Computed values

With DD-r²SCAN, we obtain for a silicon vacancy defect neighboring a magnesium-for-silicon substitution in 4H-SiC (P6$_3$mc) (both on k sites of Si, spin moment 1 μB in charge state +1 and 0 μB in charge state 0) (remark: the spin is unsure; may be a broken-symmetry spin state; the same atoms are lower as another defect; such values missed their lab check) a vertical photoluminescence energy for electron capture at charge +1 of 2.58 eV, an E$_{opt}$ (vertical), electron photoionization to the conduction band from charge 0 of 3.36 eV, a vertical photoluminescence energy for hole capture at charge 0 of 0.14 eV and a vertical valence-band-to-defect transition energy, initial charge +1 of 0.92 eV.